amorphous SiO2 with a methylated surface, used as a model of SiOCH, having 2.8 Si-CH3 and 1.4 OH per square nanometer, reaction O-[C4H12NSi]* + Ru(acac)3 → O-Ru(acac)2* + [C4H12NSi]acac (Ru(acac)3 = tris(acetylacetonato)ruthenium) at a full inhibitor layer of bis(dimethylamino)dimethylsilane (bound by SiMe2(NMe2)2 + H* → SiC4H12N* + C2H7N; 0.7 per nm²), simulation cell cross-section 1.45 nm² | r²SCAN+rVV10 (remark: one patch of a glass that a learned potential made; the slab may have a lower form) | reacting Si-O distance at the transition state (shorter of two) 1.82 Å | d_long(Si-O) of the reacting pairs at the TS 1.91 Å | transition-state Ru···O separation, minimum of 3 reacting pairs 2.02 Å | longest of 3 reacting Ru–O distances in the TS geometry 2.95 Å